Calculated properties

Formula, Space group, System, Method, Remark, Result
InGaZnO4, P2/m, "N on O's site next to Sn on Ga's site, with its cations ordered, on the O site with 2 Ga + 2 Zn neighbours at a mean 2.03 Å, net spin 1 μB at charge +1 and 0 μB at charge 0, in a metastable form at charge 0", HSE06 hybrid DFT, such values missed their lab check, "Franck–Condon energy EFC in final charge state +1, from the ground-state geometry of initial charge state 0 0.96 eV; Huang–Rhys factor S for relaxation in charge state +1 from the geometry of charge state 0 32; effective phonon energy at charge +1, +1/0 configuration coordinate 24 meV; Franck–Condon energy EFC in final charge state 0, from the ground-state geometry of initial charge state +1 1.15 eV; Huang–Rhys factor S for relaxation in charge state 0 from the geometry of charge state +1 34; effective phonon energy at charge 0, +1/0 configuration coordinate 29 meV"
"InMe3 adsorbed on GaN(0001), with H on three in four of the top Ga atoms", -, associative (non-dissociative) adsorption at 0.95 nm⁻², r2SCAN+rVV10, "the slab has an unscreened polarization field; at best metastable, as a reacted form is lower in r2SCAN+rVV10; a bond of the surface opens", "surface preparation energy (distortion to the adsorption geometry) 1.55 eV; ΔE_def of the adsorbate 2.61 eV; interaction term of the adsorption energy, with adsorbate and surface in their deformed geometries -5.69 eV; non-local van der Waals contribution to the adsorption energy -0.54 eV"
3C polytype of SiC (F-43m) with beryllium substituting for 3.12% of the silicon at a dopant density of 1.5×10²¹ cm⁻³, -, "neutral impurities periodically arranged on sites of 3m symmetry, undoped crystal's r2SCAN cell dimensions, no spin-orbit interaction", LAK on r2SCAN geometries, "not checked against measurements; another form is close in energy, and other methods may prefer it", E_VBM − EF of the pure host at equal hole concentration with a homogeneous compensating background charge 0.162 eV
hydroxylated (101) face of α-cristobalite SiO₂ with 4.9 OH nm⁻² present as single silanols, -, "band of the Si-O stretch of OH bonded to Hf and Si (one mode per cell) at the reacting site after the step O-HfCl3* + H → O-HfCl2* + HCl (earlier: HfCl4 binds at O-H and loses Cl as HCl), slab model with a cell area of 1.6 nm²", r2SCAN+rVV10, "such values missed their lab check in r2SCAN+rVV10; the product may have lower forms; less sure, as it couples to atoms that were held", harm. freq. 816 cm-1; harmonic wavenumber with deuterium substituted for hydrogen 799 cm-1
"amorphous Si₂₈B₆P₄O₇₅ (BPSG, 3 B : 2 P : 14 Si)", -, "reaction Si-O + CH3OH → Si-OCH3 + H-O of one molecule with one Si-O bond, r(Si–O) = 1.66 Å, θ(Si–O–P) = 123°, one bond selected for low ETS, attacked Si CN = 4 (O), leaving O CN = 1 (P) + 1 (Si)", r2SCAN+rVV10, this method missed its lab check on reaction energies; the glass is a bond-switching model; other bonds change too; includes a lasting rearrangement of the glass, "reaction free energy (25 °C, 1 bar of each gas) -0.07 eV; reaction free energy (400 °C, 1 bar of each gas) 0.60 eV; reaction free energy (900 °C, 1 bar of each gas) 1.44 eV"
polar orthorhombic (Pca21) ZrO2 with Ga on 6.25% of the cation sites and compensating vacancies on 1.56% of the O sites, -, "(001) film at -1% biaxial strain, one quasi-random Zr30Ga2O63 cell, lowest unconstrained path found for polarization reversal in 32 formula units", HSE06 on r2SCAN+rVV10 geometries, -, calculated Eg (at the transition state) 5.07 eV
4H-SiC, -, "nearest-neighbor Fᵢ–Sc(Si) pair, 4H polytype, charge -1, spin 1/2, on the quasi-cubic site of Si, about C1 symmetry, nucleus: Sc with 1 F at 2.11 Å and 4 C at 2.11 to 2.26 Å, part of the defect, 2.26 Å from the atom with the most spin", HSE06 hybrid DFT, transition-metal guests' couplings missed their lab check; this charge is never the stable one, a_iso(⁴⁵Sc) 51.9 MHz; axial ⁴⁵Sc HFC parameter b (A∥ = A_iso + 2b) 27.9 MHz
amorphous ternary oxide containing indium and gallium in a mole ratio of 3 to 1, -, "In atom (neighbours O at 2.06, 2.16, 2.23 and 2.27 Å; H at 1.87 Å; nearest metal In at 3.13 Å; 1.87 Å from the defect) at an O vacancy with one H 2.3 Å away (charge -1; as H on metal; the missing O was bonded to 3 In; the metals nearest to the vacant site are In at 1.3 Å, In at 2.0 Å, In at 2.5 Å, In at 3.7 Å and In at 3.8 Å)", r2SCAN ΔSCF, "not checked against measurements; a learned potential made the glass; the structure isn't a minimum in HSE06; it may ionize in a larger cell; metals trap two of the electrons, and in HSE06 such forms are almost never as stable as charge +1; without the cell's charged background, about 0.2 eV higher per unit of positive charge", "In 3d chemical shift in binding energy, referenced to the average of all In sites in the defect-free film 0.06 eV"
the reaction Co(tmeda)Cl2* → CoCl2* + tmeda* on Co/Si-terminated CoSi(100) precovered with 6.4 Cl per nm², -, "1.56 nm² cell, tmeda: tetramethylethylenediamine", harmonic transition-state theory on optB88-vdW//rev-vdW-DF2, "the same calculation in rev-vdW-DF2 missed its lab check on clean surfaces' barriers; the barrier may be far too high, as the path may not begin at the reactant's lowest pose; only an estimate, as no saddle converged; may be too fast, as any rise to the separated fragments isn't counted", log10 of the forward rate coefficient in s⁻¹ at 200 °C 4.1; log10 of the forward rate coefficient in s⁻¹ at 300 °C 5.7; log10 of the forward rate coefficient in s⁻¹ at 400 °C 6.8
SiFCH₃* → SiCH₃* + F* on Si/Ti-terminated Ti₅Si₃(0001), -, -, rev-vdW-DF2, "the program warned about an electronic state; the barrier may be too low, as DFT didn't follow the whole path", "dTS(Si-F), breaking bond 2.28 Å; modulus of the imaginary harmonic frequency of the transition structure on a rigid slab 140 cm-1; net adsorbate charge at the transition state from Bader analysis -1.05 e; ZPE difference between transition state and initial state -0.02 eV"
Ti adatom at a close-packed W(110) step, -, -, DFT (PBEsol), the same calculation in r2SCAN+rVV10 missed its lab check on metal adatoms, "E_ads at the step foot (vs. free atom, negative = bound) -6.716 eV"
Bi diffusion along the Σ5(210)[001] STGB in fcc Ir, -, -, DFT (PBEsol), the same calculation in r2SCAN missed its lab check, E_seg relative to the most stable bulk Ir site (negative = bound) -2.46 eV
rhombohedral Bi₂Se₃, -, Cᵢ center, DD-RSH-CAM, a lower state may be missing; a further charge may be stable; this method missed its lab check, most positive stable charge state 4 e
Zr(CH₃)₂Cl₂ + Al(CH₃)₃ → Zr(CH₃)₃Cl + Al(CH₃)₂Cl (gas-phase ligand exchange), -, -, r2SCAN-D4//ωB97X-D3(BJ), not checked against measurements, ΔH_rxn at 298 K 36.3 kJ mol⁻¹
"In-Ga-Zn oxide (amorphous, 1:3:6 metal atomic ratio)", -, "O atom (bonded to 1 Ga and 2 Zn; 2.80 Å from the defect) at an O vacancy holding two H (charge 0; as two H on metals; the missing O was bonded to 4 Zn; nearest metals Zn at 1.8 Å, Zn at 2.1 Å, Zn at 2.4 Å, Zn at 2.8 Å and Ga at 3.4 Å)", LAK on r2SCAN geometries, such values missed their lab check; a learned potential made the glass, nuclear quadrupole coupling constant C_Q of ¹⁷O 3.26 MHz
an extra Ge atom in organosilicate glass (SiCOH) with one methyl group to three Si, -, "charge 0, mean over cells", r2SCAN+rVV10 on r2SCAN geometries, not checked against measurements; the glass is a bond-switching model, "Em (10 Å, from lowest-energy site) 2.71 eV"
Re, P6₃/mmc, Os dissolved, r2SCAN meta-GGA, this method missed its lab check on differences between solutes, "equilibrium activation enthalpy of vacancy-assisted diffusion, with its most stable site as the zero of energy 5.48 eV"
Cl diffusion along the Σ5(310)[001] STGB in fcc Ag, -, -, RPBE, the same calculation in r2SCAN missed its lab check, Cl_Ag–V_Ag pair migration barrier along [001] 0.63 eV; Cl_Ag–V_Ag pair migration barrier along [1-30] 0.76 eV; Cl interstitial(cy) migration barrier along [001] 0.37 eV; Cl interstitial(cy) migration barrier along [1-30] 0.57 eV
4-layer stack of BN in Ab Ba Ab Ba stacking, -, "anion positions in capital letters, lowest atomic plane first", optB86b-vdW, not checked against measurements; this method probably binds layers somewhat too strongly, interlayer E_bind (per interface) 25.18 meV/Å^2
"adsorbed CH₃OH on Ru(10-15) bearing 1.2 preadsorbed 2,3-dimethylbutadiene (dmbd) molecules per nm²", -, "1.69 nm² cell, dmbd: 2,3-dimethylbutadiene", rev-vdW-DF2, this method missed its lab check on clean surfaces, adsorption energy ΔE_ads (exothermic negative) -0.95 eV
amorphous ternary oxide containing indium and zinc in a mole ratio of 2 to 1, -, "O atom (bonded to 4 In; 2.62 Å from the defect) at interstitial H (charge -1; as H on metal; nearest metals In at 1.8 Å, In at 1.9 Å, In at 3.0 Å, In at 3.4 Å and Zn at 3.7 Å)", r2SCAN meta-GGA, "not checked against measurements; a learned potential made the glass; usually not the lowest form at this charge; includes a lasting rearrangement of the glass; without the cell's charged background, about 0.2 eV higher per unit of positive charge; with the core hole its sign may differ", "O 1s XPS binding energy shift (initial-state approximation) referenced to the mean of all O sites in the defect-free film -0.07 eV; ΔEB(O 1s, initial state) with respect to the same site in the defect-free cell -0.05 eV"
an extra Br atom in amorphous W2N, -, "in one cell, at the most stable site, with nearby atoms W 2.55, W 2.68, W 2.73, N 2.89, W 2.93, W 2.95, W 3.21 Å away, without zero-point energy", PBEsol on rescaled r2SCAN geometries, "not checked against measurements; a site's energy may be too low, if the glass itself settled; a most stable site has a host atom moved to another place, and a lower one may have been missed; a learned potential made the glass", energy change per atom on dissolving from Br₂ gas into the most stable site 0.84 eV
bare Ni(111), -, "surface Ni atom (bonded to H and 9 Ni, and to Si of the adsorbate; 0.1 Å above the adsorbate-free surface's top heavy atom; one of 3 alike) beside the adsorbed product of the step SiH4 → SiH3* + H*, coverage 1.20 per nm²", PBEsol ΔSCF on r2SCAN+rVV10 geometries, "its lab check passed, but had no case like this; the product may have lower forms; about the mean of a spin-split line", Ni 2p3/2 core-level shift with respect to the substrate line 0.43 eV
"aqueous Sn(OH)₃-OSn(OH)₃ + H₂O₂ reaction (Sn–O cleaved, etchant O–O bond preserved, SnO₂ cluster model)", -, "3 additional explicit H₂O, etchant at 1 mol L⁻¹, path starting with binding of the new group at the metal center", r2SCAN-D4/SMD//B3LYP-D4, "this method missed its lab check; the change with temperature is unreliable; the metal has fewer neighbors than in many solids, so may react far more easily than its film; the metal may hold too few waters; ωB97M-V's barriers on metals are below measured ones; forms with a further bridge, which can be much lower, were left out", log10(k_Eyring/s⁻¹) per bond at 80 °C with 1 mol/L etchant 7.1
"Pca2₁ Hf₀.₂₅Zr₀.₇₅O₂ with 6.25% Ca on cation sites, compensated by vacancies on 3.12% of O sites", -, "fully relaxed Zr₂₃Hf₇Ca₂O₆₂ supercell, one special quasi-random structure", DFT-LDA, not checked against measurements, lattice parameter a 5.209 Å; b-axis lattice constant 5.011 Å; c-axis lattice constant 5.064 Å
Ge–Si bond cleavage in Ge(SiH₃)(OH)F-SiH₃ (a cluster model of SiGe) by F⁻ in aqueous solution, -, "3 additional explicit H₂O, etchant at 1 mol L⁻¹, associative reaction path", r2SCAN-D4/SMD//B3LYP-D4, this method missed its lab check, "G_rel of the reactant complex (RC) at 25 °C, with the infinitely separated reactants set to zero 17.6 kJ mol⁻¹; Gibbs free energy of the first intermediate (adduct) relative to the separated reactants at 25 °C 8.9 kJ mol⁻¹; ΔG of TS2 relative to the separated reactants (Ge–O formation and Ge–Si cleavage, 25 °C) 127.0 kJ mol⁻¹; Gibbs free energy of the second intermediate (bond cleaved, new group on the central atom) relative to the separated reactants at 25 °C 116.6 kJ mol⁻¹; Gibbs free energy change at 25 °C from the isolated reactants to the third transition state (transfer of hydrogen) 110.9 kJ mol⁻¹; Gibbs free energy of the product complex relative to the separated reactants at 25 °C -22.8 kJ mol⁻¹"
Cl dopant at the O site of amorphous Ga-Zn-O with cation ratio Ga:Zn = 5:1, -, "site average, EF at the conduction-band edge, referenced to ½Cl₂ and ½O₂", HSE06 hybrid DFT, a learned potential made the glass; not checked against measurements, formation energy at charge +1 3.21 eV; formation energy at charge -1 3.19 eV
gas-phase dissociation IrCp(CO)(NCMe)⁺ (rearranged) → IrCp(CO)⁺ + MeCN, -, NCMe: acetonitrile, ωB97M-V//ωB97X-D3(BJ), not checked against measurements, 0 K dissociation energy 2.50 eV
"fluorinated anatase TiO2(001), with 4.7 terminal F per nm²", -, "recoil ejection of Ti from the surface, kick along the outward normal to the Ti atom, which has 5 Ti-O bonds to the surface and lies 1.67 Å below the highest atom, 1.28 nm² cell at 0 K, one trajectory after a recoil of 15.93 eV", r2SCAN molecular dynamics, -, ΔE_pot at 6.91 fs 2.39 eV; ΔE_pot at 14.71 fs 4.80 eV; ΔE_pot at 22.19 fs 6.62 eV; ΔE_pot at 33.7 fs 9.42 eV; ΔE_pot at 48.89 fs 11.09 eV; ΔE_pot at 65.46 fs 11.44 eV
initially adsorbate-free Cu(111) slab with S added at an areal density of 1.5 nm⁻², -, "recoil ejection of S from the surface, outermost S atom with 3 S-Cu bonds to the surface, 5.005 eV recoil along the outward surface normal, 0.66 nm² cell, 0 K, single trajectory", r2SCAN molecular dynamics, -, peak restoring force on S 3.43 eV/Å; S height change z − z0 at the peak restoring force 0.69 Å; angle between the flight direction and the surface normal as the S comes clear 3 degrees; lateral KE of the ejected S as it comes clear 0.00 eV; kinetic energy Ek of the slab as the sulfur atom comes free of the surface 0.12 eV; maximum slab-atom displacement d_max as the S clears the surface 0.25 Å
gaseous YCl3(NCMe), -, name: (acetonitrile)trichloroyttrium, binary-encounter-Bethe (BEB) theory on G0W0 levels//ωB97X-D3(BJ), not checked against measurements, "k_ion (Maxwellian electrons, kBT = 2 eV) 5.5e-16 m³/s; k_ion (Maxwellian electrons, kBT = 3 eV) 4.8e-15 m³/s; k_ion (Maxwellian electrons, kBT = 5 eV) 3.2e-14 m³/s; k_ion (Maxwellian electrons, kBT = 10 eV) 1.6e-13 m³/s"
atomic H adsorbed on Al/Sc-terminated Al3Sc(111) precovered with 2.5 Me-amd per nm², -, "2.03 nm² cell, Me-amd: N,N'-dimethylacetamidinate", rev-vdW-DF2, this method missed its lab check on clean surfaces; the clean surface's cell may differ in width, weakening of adsorption relative to the clean surface (positive if weaker) 0.07 eV